According to PBE+D3(BJ), a 2D slab of trigonal ordered GaTe0.5Se0.5 in P3m1, No. 156 (3-layer stack) has a cleavage energy of 0.32 J/m2.